Computed values

InGaZnO₄ in the amorphous phase, O atom (bonded to 1 In and 2 Ga; 3.40 Å from the defect) at an O vacancy (charge +2; the missing O was bonded to 1 In and 2 Zn; nearest metals In at 2.2 Å, Zn at 2.4 Å, Zn at 2.5 Å, Ga at 2.7 Å and Ga at 2.8 Å) by LAK on r2SCAN geometries (remark: such values missed their lab check; a learned potential made the glass) -> NQCC C_Q for ¹⁷O 5.09 MHz